Calculated properties

Compound & Space group & System & Functional & E$_{form}$ [eV] \\
\hline
double perovskite Sr$_2$ErTaO$_6$ & - & neutral O-site vacancy, O-rich & r²SCAN & 7.06 \\
Ba2ZnTeO6 & Fm-3m & neutral O vacancy, O-rich & HSE & 2.92 \\
Ba$_3$Sc$_2$MoO$_9$ & P$\bar{3}$m1 & neutral O-site vacancy, O-rich & r²SCAN & 4.75 \\
In$_2$Ga$_4$O$_9$ & C2/m & neutral Ga-site vacancy, Ga-rich & r²SCAN & 9.32 \\
Cs$_2$Ag$_2$TiTe$_4$ & C222 & neutral Ag-site vacancy, Ag-rich & r2SCAN+rVV10 & 1.10 \\
AgPSe & Pnma & neutral Ag-site vacancy, Ag-rich & r²SCAN & 0.20 \\
ScIn$_3$S$_6$ & I4$_1$/amd & neutral S-site vacancy, S-rich & r²SCAN & 2.11 \\
Cu3AsS4 & I-42m & neutral Cu vacancy, Cu-rich & r²SCAN & 0.61 \\